Simulation summary

formula & case & theory & remark & result \\
\hline
alpha-Al$_2$O$_3$ & scandium atom occupying an aluminum lattice site (Sc$_\text{Al}$), charge -1, spin 1/2, about C1 symmetry, nucleus: O with 3 Al at 1.81 to 1.95 Å and 1 Sc at 2.19 Å, 2.19 Å from the atom with the most spin, the 3rd highest in isotropic coupling's size of 3 such & HSE06 & - & smallest-magnitude principal value of the ¹⁷O hyperfine tensor -4.36 MHz; ¹⁷O principal hyperfine coupling constant (middle by magnitude) -4.84 MHz; ¹⁷O HFC principal value A$_{ii}$ (greatest in magnitude) -8.89 MHz; core-polarisation term of the isotropic ¹⁷O HFCC 0.44 MHz \\
adsorbed Ga monomer on Si(100)-(2×1) with one H at each end of every surface dimer & - & transition-state theory on rev-vdW-DF2 with r²SCAN+rVV10's prefactor & the same calculation in r2SCAN+rVV10 missed its lab check on barriers; only a scale, as the barrier is under 3 kT & site-to-site jump frequency per path along the easiest direction at 250 °C 1.3e+11 s⁻¹; site-to-site jump frequency per path along the easiest direction at 400 °C 2.3e+11 s⁻¹ \\